Simulation summary

Mg5In2Ga(100) slab (I4/mmm), 8.9-Å-thick slab | PET-OMAD-S (machine-learned potential) | E_surf: 0.61 J m-2
Pd4Au3In2(100) slab (C2/m), 8.3-Å-thick slab | hybrid DFT (HSE06) (remark: doubtful: it includes the strain energy of another functional's geometry) | E_surf: 1.28 J m-2
Ba5Bi2O2(010) slab (C2/m), 11.1-Å-thick slab | N12 (remark: doubtful: it includes the strain energy of another functional's geometry) | E_surf: 0.35 J m-2
MgTaNi2(110) slab (P4/mmm), 8.7-Å-thick slab | SG4 (remark: doubtful: it includes the strain energy of another functional's geometry) | E_surf: 1.88 J m-2
CoNiAl6(11-20) slab (R3m), 4.1-Å-thick slab | DFT (r2SCAN) | E_surf: 1.31 J m-2
In2Ga2BAs5 (R3m), (11-20) surface, 4.0 Å film | DFT-LDA (remark: doubtful: it includes the strain energy of another functional's geometry) | E_surf: 0.45 J m-2
MoAs2 (C2/m), (010) surface, 8.2 Å film | PET-OMat-S (machine-learned potential) | E_surf: 1.29 J m-2
TiNb2V(110) slab (F-43m), 9.0-Å-thick slab | AM05 (remark: doubtful: it includes the strain energy of another functional's geometry) | E_surf: 2.37 J m-2
PtNiZn3(110) slab (C2/c), 8.2-Å-thick slab | hybrid DFT (HSE06) (remark: doubtful: it includes the strain energy of another functional's geometry) | E_surf: 1.44 J m-2
Ti6Al2O(0001) slab (P-3m1), 13.9-Å-thick slab | DFT (r2SCAN) | E_surf: 2.42 J m-2
BaFe2Se4 (I4/m), (101) surface, 4.3 Å film | DFT (r2SCAN) (remark: not the ground state; doubtful) | E_surf: 0.42 J m-2
Fe2Pt(001) slab (I41/amd), 16.9-Å-thick slab | DFT (r2SCAN) | E_surf: 2.01 J m-2
SrSnS2(010) slab (Pmn21), 11.8-Å-thick slab | DFT (PBEsol) | E_surf: 0.38 J m-2
SrMn2F6(010) slab (C2/m), 6.1-Å-thick slab | DFT (r2SCAN) (remark: not the ground state) | E_surf: 0.48 J m-2
K2CdO2(010) slab (Pbcn), 6.1-Å-thick slab | DFT (r2SCAN) | E_surf: 0.71 J m-2
CsMnBr3 (P63/mmc), (10-10) surface, 6.5 Å film | hybrid DFT (HSE06) (remark: not the ground state) | E_surf: 0.08 J m-2
K2PtAs2(100) slab (Cmcm), 6.3-Å-thick slab | DFT (r2SCAN) | E_surf: 0.21 J m-2
UPTe(100) slab (I4/mmm), 4.0-Å-thick slab | DFT (PBEsol) | E_surf: 1.08 J m-2
Sc5RhGa4(110) slab (P4/mmm), 4.7-Å-thick slab | r2SCAN+SOC (remark: doubtful: it includes the strain energy of another functional's geometry) | E_surf: 1.34 J m-2
Hf3TaFe4(110) slab (P4/mmm), 10.9-Å-thick slab | DFT (r2SCAN) | E_surf: 2.27 J m-2
NaGaAs (C2/m), (001) surface, 14.2 Å film | HISS (remark: doubtful: it includes the strain energy of another functional's geometry) | E_surf: 0.23 J m-2
Ir5Rh4(001) slab (Immm), 5.7-Å-thick slab | r2SCAN+D3(BJ)-ATM+SOC (remark: doubtful: it includes the strain energy of another functional's geometry) | E_surf: 3.26 J m-2
La5Au (P4/mmm), (110) surface, 7.9 Å film | DFT (PBEsol) | E_surf: 0.81 J m-2
USi3(311) slab (Pm-3m), 12.0-Å-thick slab | N12 (remark: doubtful: it includes the strain energy of another functional's geometry) | E_surf: 2.33 J m-2
YMnC2(11-20) slab (P63/mmc), 5.0-Å-thick slab | DFT (PBEsol) (remark: doubtful: the cells may differ in a second way, such as a distortion that only some of them made, so their differences needn't come from the stated change) | E_surf: 1.91 J m-2
Hf2CSe(11-20) slab (R3m), 10.1-Å-thick slab | PET-OMAD-S (machine-learned potential) | E_surf: 2.13 J m-2
ScTiIrNi(110) slab (F-43m), 6.6-Å-thick slab | DFT (PBEsol) | E_surf: 1.71 J m-2
Co2N(100) slab (Pnnm), 4.2-Å-thick slab | MACE-MPA-0 (machine-learned potential) | E_surf: 1.60 J m-2
ordered InAs0.5Sb0.5(110) slab (I-42d), 6.7-Å-thick slab | PET-OMAD-S (machine-learned potential) | E_surf: 0.48 J m-2
HfB(001) slab (Cmcm), 11.2-Å-thick slab | HSEsol (remark: doubtful: it includes the strain energy of another functional's geometry) | E_surf: 3.09 J m-2
BaIrSnGe(100) slab (P4/nmm), 4.2-Å-thick slab | DFT (r2SCAN) | E_surf: 0.76 J m-2
V3Cu(010) slab (Cmmm), 5.8-Å-thick slab | r2SCAN+D3(BJ) | E_surf: 3.04 J m-2